Computed values

RbGaSbH (space group P3m1, No. 156), (11-20) slab, thickness t = 8.7 Å
functional: HSE
calculated smallest direct gap: 2.261 eV

PdPtSi<sub>2</sub>S<sub>6</sub> (space group Cm, No. 8)
functional: r2SCAN+rVV10
onset of strong absorption (10 per μm): 2.425 eV
reflectance at 589 nm: 28.35 %
refractive index at 589 nm: 3.257
extinction coefficient at 589 nm: 0.248
refractive index at 193 nm: 2.533
extinction coefficient at 193 nm: 1.720

La<sub>8</sub>Ge<sub>5</sub>As (space group I-4, No. 82), neutral vacant La site (site 2 of 2), simulation box of 28 atoms
functional: HSE
density of states within about 0.4 eV of the Fermi level: 0.382 states/eV per atom

ordered Hf<sub>0.5</sub>Ti<sub>1.5</sub>Mn (space group P4/mmm, No. 123), (110) slab, thickness t = 8.5 Å
functional: r²SCAN
remark: doubtful: a missing or small moment may come from starting with too little spin, or none
work function: 4.3 eV

InSbSe<sub>3</sub> (space group Pnma, No. 62), (100) slab, thickness t = 5.0 Å
functional: HSE
electron affinity: 4.6 eV

Ba<sub>2</sub>MgAl<sub>2</sub>As<sub>4</sub> (space group C2/m, No. 12)
functional: GGA-PBEsol
volume: 25 Å³/atom

Sn2Si7C (space group R3m), neutral C-on-Si antisite (site 5 of 7), 40-atom cell
functional: LDA
density of states within about 0.4 eV of the Fermi level: 0.135 states/eV per atom

Mg2Cd2S3Te (space group R3m), (11-20) surface, 4.2 Å film
functional: HSE
ionization energy: 6.6 eV

Mg<sub>5</sub>Pt<sub>4</sub>Zn<sub>4</sub> (space group P-1, No. 2), neutral vacant Pt site, 26-site supercell, all Δμ = 0 relative to the elemental phases
functional: PET-MAD-S 1.6 (machine-learned potential)
formation energy: 2.0 eV

ordered Sn<sub>0.5</sub>Ge<sub>0.5</sub>HfBr<sub>6</sub> (space group C2/m, No. 12)
functional: MS0
remark: doubtful: it includes the strain energy of another functional's geometry
formation energy: -1.2 eV/atom

Ca<sub>2</sub>BN<sub>2</sub>Cl (space group Pnma, No. 62), (001) slab, thickness t = 13.4 Å
functional: r²SCAN
surface energy: 1.8 J/m2

CsKNa2Te2 (space group P-3m1), (10-10) surface, 13.9 Å film
functional: AM05
remark: doubtful: it includes the strain energy of another functional's geometry
surface energy: 0.5 J/m2

FePt<sub>2</sub>Mn (space group Cmmm, No. 65)
functional: HSE
density of states within about 0.4 eV of the Fermi level: 0.180 states/eV per atom
spin polarisation near the Fermi level: 8.90 %
largest spin moment on one atom: 4.358 μB

SiSe<sub>2</sub> (space group P-4m2, No. 115), two-dimensional structure, 2-layer-thick film
functional: LDA+SOC
ionization energy: 5.0 eV

PtGaAl<sub>4</sub> (space group I4<sub>1</sub>/amd, No. 141), (110) slab, thickness t = 4.2 Å
functional: r2SCAN+SOC
work function: 4.6 eV

HfRuSb (space group F-43m, No. 216), (110) slab, thickness t = 13.2 Å
functional: TM
remark: doubtful: it includes the strain energy of another functional's geometry
surface energy: 1.8 J/m2